DFT results

Within r2SCAN+rVV10, EuGe15SiTe31 (P1) is found to have a shear modulus of 10 GPa and a Young's modulus of 24 GPa.

Within DFT-r2SCAN, Hf5BN3 (Cm) is found to have a shear modulus of 140 GPa and a Young's modulus of 344 GPa.

Sb2O3 (Pccn) was studied in DD-RSH-CAM with spin-orbit coupling, where its theoretical excess of the least direct gap over the band gap by DD-RSH-CAM equals 0.00 eV.

InSnTe3 (indium tin telluride) (R3m) was studied in DFT-r2SCAN, where its volume equals 33.2 Å³/atom.

Within DFT-r2SCAN, VFe7Co4 (Immm) is found to have a shear modulus of 114 GPa and a Young's modulus of 284 GPa.

Within DFT-r2SCAN, Mg24HgZn7O32 (magnesium mercury zinc oxide) (P4/mmm) is found to have a shear modulus of 111 GPa and a Young's modulus of 273 GPa.

Within r2SCAN+rVV10, Sr4PdSe3 (strontium palladium selenide) (Cmcm) (remark: another defect is cheaper) is found to have an energy of the cheapest swap of two unlike atoms of 4.27 eV.

LiBaAgSnS4 (I-4) was studied in DFT-HSE06, where its theoretical least direct gap equals 2.73 eV and its theoretical band gap with spin-orbit coupling equals 2.44 eV.

CaYSi2Te6 (R3) was studied in DFT-r2SCAN, where its shear modulus equals 6 GPa and its Young's modulus equals 17 GPa.

The (10-10) facet of TlF2 (thallium fluoride) (P6_3mc) was studied in DFT-r2SCAN (remark: about 0.7 eV less on a face of like energy; the crystal distorts in a learned potential), where its semilocal ionisation energy equals 6.87 eV and its semilocal electron affinity equals 5.23 eV.

Within r2SCAN+rVV10, AlPoI (Pnma) is found to have a volume of 37.3 Å³/atom.

Within DFT-r2SCAN, ScPtSn (F-43m) is found to have a bulk modulus of 119 GPa.